First-principles data

| formula | case | functional | remark | result |
|---|---|---|---|---|
| Mo(110) surface with a 1/2 ML (2×1) oxygen overlayer in threefold sites | N atom (bonded to 2 C and Hf, and to 2 Mo of the surface) of intact adsorbed Hf(NMe2)4, θ = 0.89 nm⁻² | PBEsol ΔSCF on r2SCAN+rVV10 geometries | its lab check passed, but had no case like this; partly dissociated, with a bond stretched by over 18%; at best metastable, as a reacted form is lower | E_B(N 1s) (E_F = 0, calibrated to one experimental line) 398.62 eV |
| AlN(10-10) with one NH2 on each surface Al atom and one H on each surface N atom | - | r2SCAN ΔSCF on r2SCAN+rVV10 geometries | its lab check passed, but had no case like this | nitrogen 1s ionisation energy (interior line, approx. 6 Å below the surface, relative to vacuum, calibrated against a single measured line) 400.87 eV |
| β-Si3N4(0001) termination carrying 6.0 NH2 + 6.0 NH per nm² | N atom (in C6H16HfN2; bonded to 2 C and Hf; one of 2 alike) of the adsorbed product of the step N-H* + N-Hf(NEtMe)3* → (N)2Hf(NEtMe)2* + HNEtMe (earlier: Hf(NEtMe)4 binds at N-H and loses NEtMe as HNEtMe), θ = 0.67 nm⁻² | HSE06 ΔSCF on r2SCAN+rVV10 geometries | its lab check passed, but had no case like this; the product may have lower forms | N 1s BE (vs. E_vac of the adsorbate-free surface, one-point calibration to experiment) 401.49 eV; N 1s chemical shift referenced to the substrate's own N 1s line 1.05 eV |
| clean NiSi(010) surface (indexed in Pnma with b as the shortest axis) | N atom (bonded to 2 H and N) of intact adsorbed N2H4, θ = 0.89 nm⁻² | r2SCAN ΔSCF on r2SCAN+rVV10 geometries | its lab check passed, but had no case like this; the thin slab distorts; the surface is metastable, as it has a lower form; at best metastable, as a reacted form is lower | E_B(N 1s) (E_F = 0, calibrated to one experimental line) 400.09 eV |
| a-Al2O3 between two TiN(001) contacts | N atom (bonded to 6 Ti at 2.11 to 2.13 Å; 4.2 Å into the electrode from the electrode's outer plane) in a stack | LAK ΔSCF on r2SCAN geometries | atoms' shifts narrowly missed their lab check; one small model of the interface; the stack has a lower, rebuilt form | E_B(N 1s) relative to E_F, calibrated to one measured peak 397.06 eV; shift in N 1s binding energy from its average over the electrode's interior nitrogen atoms 0.00 eV |
| bare RuAl (110) substrate | N atom (in C2H5N; bonded to 2 C, and to Al and Ru of the surface) of reacted Ta(NMe2)5 (split into C8H24N4Ta (on Al and Ru), C2H5N (on Al and Ru) and H (on Ru)), θ = 1.00 nm⁻² | PBEsol ΔSCF on r2SCAN+rVV10 geometries | its lab check passed, but had no case like this; other products may be lower | E_B(N 1s) (E_F = 0, calibrated to one experimental line) 399.03 eV |
| Co(0001) (clean surface) | N atom (in H5NSi3; bonded to 3 Si, and to Co of the surface) of reacted trisilylamine (split into H8NSi3 (on Co) and H (on Co)), θ = 1.19 nm⁻² | r2SCAN ΔSCF on r2SCAN+rVV10 geometries | its lab check passed, but had no case like this; other products may be lower | E_B(N 1s) (E_F = 0, calibrated to one experimental line) 397.20 eV |
| dehydrated a-SiO2 surface carrying free OH groups (1.4 per nm²) alongside strained, exposed Si atoms | N atom (bonded to H and 2 Si, and to Si of the surface) of intact adsorbed SiMe3(NHSiMe3), θ = 0.69 nm⁻² | HSE06 ΔSCF on r2SCAN+rVV10 geometries | its lab check passed, but had no case like this; one small patch, and a learned potential made the glass; the surface is metastable, as it has a lower form | N 1s BE (vs. E_vac of the adsorbate-free surface, one-point calibration to experiment) 405.41 eV |
| Ru(0001)-(2×2) with 0.25 ML of O in hcp sites | N atom (bonded to 2 C and Hf, and to Ru of the surface; one of 2 alike) of intact adsorbed Hf(NMe2)4, θ = 0.99 nm⁻² | PBEsol ΔSCF on r2SCAN+rVV10 geometries | its lab check passed, but had no case like this | E_B(N 1s) (E_F = 0, calibrated to one experimental line) 397.81 eV |
| monoclinic HfO2(010) between TiN(001) electrodes with 3.7 more O per nm² | N atom (bonded to 6 Ti at 2.10 to 2.14 Å; 3.0 Å from the defect's centre; 2.1 Å into the electrode from the electrode's outer plane) at O on N's site (4.2 Å into the electrode from the electrode's outer plane) in a stack | r2SCAN ΔSCF | atoms' shifts narrowly missed their lab check; one small model of the interface | E_B(N 1s) relative to E_F, calibrated to one measured peak 397.24 eV; N 1s XPS peak shift on the binding-energy scale, measured from the mean position inside the defect-free electrode 0.08 eV |
| clean α-Al2O3(0001) surface | N atom (bonded to 2 H and C, and to Al of the surface) of intact adsorbed aniline, θ = 0.73 nm⁻² | PBEsol ΔSCF on r2SCAN+rVV10 geometries | - | N 1s BE (vs. E_vac of the adsorbate-free surface, one-point calibration to experiment) 406.95 eV |
| Rh(111) (clean surface) | N atom (bonded to H and 2 Si) of intact adsorbed SiMe3(NHSiMe3), θ = 1.01 nm⁻² | r2SCAN ΔSCF on r2SCAN+rVV10 geometries | its lab check passed, but had no case like this; at best metastable, as a reacted form is lower | E_B(N 1s) (E_F = 0, calibrated to one experimental line) 397.26 eV |
| (111)-oriented CoSi2 with a bare surface ending in the atomic planes Si, Co, Si | N atom (in C8H24N4Ta; bonded to 2 C and Ta, and to Si of the surface) of reacted Ta(NMe2)5 (split into C8H24N4Ta (on Co and Si) and C2H6N (on Si)), θ = 0.91 nm⁻² | PBEsol ΔSCF on r2SCAN+rVV10 geometries | its lab check passed, but had no case like this; other products may be lower | E_B(N 1s) (E_F = 0, calibrated to one experimental line) 398.93 eV |
| gaseous tetrakis(dimethylamino)silane (Si(NMe2)4) | N atom (bonded to 2 C and Si; one of 4 alike), isolated-molecule calculation | RPBE ΔSCF on r2SCAN+rVV10 geometries | - | N 1s CEBE (vs. vacuum, calibrated to one measured line) 403.51 eV; N 1s BE shift from N with 3 bonded H neighbors in NH3 vapor -2.01 eV |
| SiO2 on Si0.5Ge0.5(001) biaxially strained to the Si lattice constant | added N atom (bonded to 2 Si at 1.63 Å with an angle of 140°; 0.1 Å into the Si0.5Ge0.5 from the interface) at an O vacancy with added N (charge -1; 0.1 Å into the Si0.5Ge0.5 from the interface) in a stack | HSE06 ΔSCF | atoms' shifts narrowly missed their lab check; one small model of the interface; the alloy is an ordered stand-in; includes a wider rearrangement of the stack; atoms move off their sites | N 1s core-level energy below the Si0.5Ge0.5 valence band maximum, with one-point calibration to experiment 394.76 eV |
| bare a-InGaZnO4 | N atom (bonded to 3 C and In) of intact adsorbed (3-dimethylaminopropyl)dimethylindium, θ = 0.86 nm⁻² | r2SCAN ΔSCF on r2SCAN+rVV10 geometries | its lab check passed, but had no case like this; one small patch, and a learned potential made the glass; partly dissociated, with a bond stretched by over 18%; at best metastable, as a reacted form is lower | N 1s BE (vs. E_vac of the adsorbate-free surface, one-point calibration to experiment) 406.64 eV |
| bare C54-TiSi2(001) | N atom (bonded to 2 C and Hf, and to Ti of the surface; one of 2 alike) of intact adsorbed HfCp(NMe2)3, coverage 0.64 per nm² | PBEsol ΔSCF on r2SCAN+rVV10 geometries | its lab check passed, but had no case like this; the thin slab distorts; the surface is metastable, as it has a lower form; partly dissociated, with a bond stretched by over 18% | E_B(N 1s) (E_F = 0, calibrated to one experimental line) 398.62 eV |
| a-Al2O3/a-InGaZn4O7 stack | added N atom (bonded to 1 O at 1.50 Å, 2 Al at 1.88 to 1.94 Å and 1 Zn at 2.19 Å; 2.1 Å into the amorphous Al2O3 from the interface) at an O vacancy with 2 N in place of 2 O beside it (charge +2; 1.2 Å into the amorphous Al2O3 from the interface) in a stack | PBEsol ΔSCF on HSE06 geometries | atoms' shifts narrowly missed their lab check; one small model of the interface; includes a wider rearrangement of the stack | N 1s binding energy relative to the valence band maximum of amorphous InGaZn4O7, calibrated to one measured peak 397.26 eV |
| aminated m-HfO2(001) (3.8 μ-NH2 nm⁻², 3.8 μ-OH nm⁻²) | surface N atom (bonded to 2 H and Hf, and to C of the adsorbate; 1.2 Å above the adsorbate-free surface's top heavy atom) beside intact adsorbed acetic acid, θ = 0.95 nm⁻² | HSE06 ΔSCF on r2SCAN+rVV10 geometries | its lab check passed, but had no case like this; the surface is metastable, as it has a lower form; at best metastable, as a reacted form is lower; a bond of the surface opens | N 1s BE (vs. E_vac of the adsorbate-free surface, one-point calibration to experiment) 404.60 eV |
| clean c-TaN(100) with a distorted structure | N atom (bonded to 2 C, and to Ta of the surface) of intact adsorbed pyridine, θ = 0.65 nm⁻² | r2SCAN ΔSCF on r2SCAN+rVV10 geometries | its lab check passed, but had no case like this; the thin slab distorts; the surface is metastable, as it has a lower form; the slab is probably too thin, so it may be 0.4 eV off | E_B(N 1s) (E_F = 0, calibrated to one experimental line) 398.34 eV; N 1s chemical shift referenced to the substrate's own N 1s line -0.08 eV; N 1s initial-state shift vs. the substrate line -1.09 eV; final-state term of ΔE_B(N 1s) relative to the substrate peak 1.01 eV |
| Hf0.5Zr0.5O2 (orthorhombic) between TiN(111) contacts | N atom (bonded to 6 Ti at 2.13 to 2.18 Å; 3.5 Å into the electrode from the electrode's outer plane that the polarization points towards) in a stack | PBEsol ΔSCF on r2SCAN geometries | atoms' shifts narrowly missed their lab check; one small model of the interface; the stack's own moments are left out | E_B(N 1s) relative to E_F, calibrated to one measured peak 397.32 eV; shift in N 1s binding energy from its average over the electrode's interior nitrogen atoms 0.00 eV; initial-state N 1s CLS (vs. electrode interior average) 0.00 eV; total minus initial-state N 1s core-level shift, both referenced to the mean line inside the electrode 0.00 eV |
| Ir(111) (clean surface) | N atom (in C6H18N3Si; bonded to 2 C and Si) of reacted SiH(NMe2)3 (split into C6H18N3Si (on Ir) and H (on Ir)), θ = 0.98 nm⁻² | PBEsol ΔSCF on r2SCAN+rVV10 geometries | its lab check passed, but had no case like this; other products may be lower; the hole is probably overscreened in this small cell | E_B(N 1s) (E_F = 0, calibrated to one experimental line) 398.61 eV |
| monoclinic HfO2(001) sandwiched between Ti3AlC(001) electrodes | added N atom (bonded to 2 Al at 2.00 Å, 3 Ti at 2.14 to 2.27 Å and 1 Hf at 2.75 Å; 0.4 Å outside the electrode's outer plane) at interstitial N (0.4 Å outside the electrode's outer plane) in a stack | PBEsol ΔSCF on r2SCAN geometries | atoms' shifts narrowly missed their lab check; one small model of the interface; the stack's own moments are left out; the oxide's binding energies are probably too high | E_B(N 1s) relative to E_F, calibrated to one measured peak 397.39 eV |
| bare NiAl (110) substrate | N atom (bonded to 2 H and N) of intact adsorbed N2H4, θ = 1.08 nm⁻² | r2SCAN ΔSCF on r2SCAN+rVV10 geometries | its lab check passed, but had no case like this | E_B(N 1s) (E_F = 0, calibrated to one experimental line) 399.82 eV |
| Si(100)-p(2×2) (clean, buckled dimers) | N atom (bonded to 3 Si, and to Si of the surface) of intact adsorbed trisilylamine, θ = 0.85 nm⁻² | HSE06 ΔSCF on r2SCAN+rVV10 geometries | its lab check passed, but had no case like this; at best metastable, as a reacted form is lower | N 1s BE (vs. E_vac of the adsorbate-free surface, one-point calibration to experiment) 404.22 eV |
| N-incorporated SiO2 on 4H-SiC(11-20) | N atom (bonded to 3 Si at 1.73 to 1.88 Å; 1.9 Å from the defect's centre; 0.9 Å into the 4H-SiC from the interface) at a Si dangling bond (backed by two C and one N) (charge -1; 0.4 Å into the 4H-SiC from the interface) in a stack | HSE06 ΔSCF | atoms' shifts narrowly missed their lab check; one small model of the interface | nitrogen 1s photoelectron binding energy E_b below the 4H-SiC valence-band top, calibrated to one experimental reference line 394.83 eV |
| Al(111) (clean surface) | N atom (in C2H6N; bonded to 2 C, and to Al of the surface) of the adsorbed product of the step SiMe3(NMe2) → SiMe3* + NMe2*, θ = 0.91 nm⁻² | r2SCAN ΔSCF on r2SCAN+rVV10 geometries | its lab check passed, but had no case like this; the product may have lower forms | E_B(N 1s) (E_F = 0, calibrated to one experimental line) 397.42 eV |
| Cu(111) (clean surface) | N atom (in C6H16NSi; bonded to 2 C and Si) of reacted SiH3(NiPr2) (split into C6H16NSi (on Cu) and H (on Cu)), θ = 1.14 nm⁻² | RPBE ΔSCF on r2SCAN+rVV10 geometries | its lab check passed, but had no case like this; other products may be lower | E_B(N 1s) (E_F = 0, calibrated to one experimental line) 397.91 eV |